DFT results

Pb₃BeS₄ [I4̄2m] / DFT-HSE06 / mean atomic volume 28.8 Å^3/atom
Rh₂ZrSc [Fm3̄m] / DFT-PBEsol / mean atomic volume 16.8 Å^3/atom